Computed values

| Compound | Space group | System | Method | Remark | Result |
|---|---|---|---|---|---|
| Sc$_{4}$Se$_{3}$Te$_{3}$ | - | neutral Se vacancy defect (6-fold site) in a sheet, 20-atom cell | DFT-HSE06 | - | calculated highest occupied to lowest unoccupied eigenvalue gap 0.739 eV |
| Ge3Si2 | P1 | Sb substituting for Ge (site 2 of 6), 1 in 18 | DFT-PBEsol | - | calculated highest occupied to lowest unoccupied eigenvalue gap 0.000 eV |
| 2H-tungsten diselenide | P6$_{3}$/mmc | Cl incorporated on the Se sublattice, 1 in 16 | r2SCANh | - | calculated highest occupied to lowest unoccupied eigenvalue gap 0.000 eV |
| InN | F-43m | - | revTPSS | - | calculated highest occupied to lowest unoccupied eigenvalue gap 0.000 eV |
| tetragonal perovskite lead titanate | - | In incorporated on the Pb sublattice, 25% In | DFT-HSE06 | - | calculated highest occupied to lowest unoccupied eigenvalue gap 1.136 eV; total spin magnetic moment of the cell 0.999 μ_B; highest spin moment of any atom 0.460 μ_B |
| graphite (carbon) | P6$_{3}$/mmc | - | HSE03 | - | calculated highest occupied to lowest unoccupied eigenvalue gap 0.000 eV |
| germanium-I | - | substitutional C, 1 in 32 | DFT-HSE06 | - | calculated highest occupied to lowest unoccupied eigenvalue gap 0.169 eV |
| titanium trisulfide (TiS$_{3}$) | P2$_{1}$/m | Cl incorporated on the S sublattice (site 3 of 3), under +0.75% of biaxial strain in the (001) plane, 16.7% Cl | LDA (VWN) | - | calculated highest occupied to lowest unoccupied eigenvalue gap 0.000 eV |
| PdNa$_{2}$C$_{2}$ | P$\bar{3}$m1 | Ir incorporated on the Pd sublattice, 1 in 6 | AM05 | - | calculated highest occupied to lowest unoccupied eigenvalue gap 0.000 eV |
| AlGaAsSb | Pm | neutral antisite Al on the As sublattice (site 1 of 4), 32-atom cell | DFT-PBE | doubtful: the moment doesn't fit the electron count, so bands are partly filled on this k-mesh | calculated highest occupied to lowest unoccupied eigenvalue gap 0.000 eV |
| Ge9Si | Cm | neutral Ge vacancy (site 6 of 9), 30-atom cell | GFN1-xTB (tight binding) | - | calculated highest occupied to lowest unoccupied eigenvalue gap 0.000 eV |
| ZnSiN2 | R3m | C substituting for N (next to 1 Si), 1 in 14 | DFT-PBE | - | calculated highest occupied to lowest unoccupied eigenvalue gap 0.000 eV |
| Ge$_{3}$Si | P$\bar{4}$m2 | neutral Ge vacancy defect (next to 2 Ge and 2 Si), 32-atom cell | HSEsol | doubtful: the moment doesn't fit the electron count, so bands are partly filled on this k-mesh | calculated highest occupied to lowest unoccupied eigenvalue gap 0.000 eV; total spin magnetic moment of the cell 0.516 μ_B; highest spin moment of any atom 0.072 μ_B |
| CuAu-ordered copper indium diselenide | - | neutral In vacancy defect, 32-atom cell | DFT-PBEsol | - | calculated highest occupied to lowest unoccupied eigenvalue gap 0.000 eV |
| MoSSe | P3m1 | As incorporated on the Se sublattice (site 2 of 4), 1 in 12 | rVV10 | - | calculated highest occupied to lowest unoccupied eigenvalue gap 0.000 eV |
| K3AuGe4 | Pmmn | neutral Ge vacancy (site 2 of 2), 32-atom cell | DFT-PBEsol | - | calculated highest occupied to lowest unoccupied eigenvalue gap 0.194 eV |
| Sn$_{2}$Si$_{3}$Ge$_{5}$ | C2 | Sb incorporated on the Si sublattice (site 1 of 2), 1 in 9 | rev-vdW-DF2 | - | calculated highest occupied to lowest unoccupied eigenvalue gap 0.000 eV |
| Ge$_{7}$Si$_{5}$ | R3 | N incorporated on the Ge sublattice (next to 3 Ge and 1 Si), 14.3% N | DFT-r2SCAN | - | calculated highest occupied to lowest unoccupied eigenvalue gap 0.000 eV |
| SnSi$_{5}$C$_{6}$ | P3m1 | neutral C self-interstitial, 36-atom cell | DFT-PBEsol | doubtful: the moment doesn't fit the electron count, so bands are partly filled on this k-mesh | calculated highest occupied to lowest unoccupied eigenvalue gap 0.000 eV |
| RuSbAs | Pmn2$_{1}$ | Ge incorporated on the As sublattice, under -1% of biaxial strain in the (010) plane (on the ordered crystal's own axes), 1 in 8 | DFT-PBE | - | calculated highest occupied to lowest unoccupied eigenvalue gap 0.000 eV |
| niobium phosphide (NbP) | I4$_{1}$md | Ta incorporated on the Nb sublattice, 1 in 18 | DFT (LDA) | - | calculated highest occupied to lowest unoccupied eigenvalue gap 0.059 eV |
| Al$_{2}$GaN$_{3}$ | P3m1 | neutral N vacancy defect (site 4 of 6), 48-atom cell | B3LYP | - | calculated highest occupied to lowest unoccupied eigenvalue gap 0.000 eV |
| Ga$_{3}$In$_{3}$As$_{5}$Sb | P3m1 | - | DFT-HSE06 | - | calculated highest occupied to lowest unoccupied eigenvalue gap 0.067 eV |
| Al$_{4}$P$_{3}$As | Amm2 | Pb incorporated on the Al sublattice (next to 2 As and 2 P), 25% Pb | DFT (LDA) | - | calculated highest occupied to lowest unoccupied eigenvalue gap 0.000 eV |
| PbSiC2 | P3m1 | N substituting for C (next to 1 Si), 25% N | HSEsol | doubtful: the step to a band edge, which was taken from another method's bands, may not hold here | calculated highest occupied to lowest unoccupied eigenvalue gap 0.000 eV |
| Ta$_{2}$LiKO$_{6}$ | C2 | neutral Ta vacancy defect (site 2 of 2), 30-atom cell | DFT-PBEsol | - | calculated highest occupied to lowest unoccupied eigenvalue gap 0.000 eV |
| CuPt-ordered GaInSb$_{2}$ | - | Hg incorporated on the In sublattice, 1 in 7 | DFT-PBE | - | calculated highest occupied to lowest unoccupied eigenvalue gap 0.000 eV |
| Mo$_{2}$WSi$_{6}$ | C222 | neutral W vacancy defect, 36-atom cell | HSE03 | - | calculated highest occupied to lowest unoccupied eigenvalue gap 0.000 eV |
| Ga$_{3}$AsSb$_{2}$ | Pm | Ti incorporated on the Ga sublattice (site 3 of 6), 1 in 12 | DFT-PBE | doubtful: the moment doesn't fit the electron count, so bands are partly filled on this k-mesh | calculated highest occupied to lowest unoccupied eigenvalue gap 0.000 eV |
| zinc blende gallium antimonide | - | neutral antisite Ga on the Sb sublattice, 32-atom cell | PW91 | - | calculated highest occupied to lowest unoccupied eigenvalue gap 0.000 eV |
| CdO | F-43m | In substituting for Cd, 1 in 16 | SCAN | - | calculated highest occupied to lowest unoccupied eigenvalue gap 0.000 eV |
| chalcopyrite cadmium germanium arsenide | - | - | r2SCAN+rVV10 | - | calculated highest occupied to lowest unoccupied eigenvalue gap 0.076 eV |